Simulation summary

According to r2SCAN, tetragonal (P42/nmc) HfO2 with N on 1.56% of the anion sites and H on 1.56% of the anion sites (stress-free, Hf32O62NH cell) (remark: not checked against measurements) has an average high-frequency dielectric constant ε_∞ of 4.81.
According to r2SCAN, Hf-substituted GaN (P63mc, Ga-site dopant fraction 1.39%, dopant density 6.1×10²⁰ cm⁻³) (periodic neutral impurities, r2SCAN lattice of the undoped host, spin-orbit coupling neglected) (remark: not checked against measurements) has a root-mean-square matrix element for electron scattering by dopants, multiplied by the cell volume, at wavevector transfer 0.40 Å⁻¹ and 0.65 eV from the band edge of 45 eV Å³.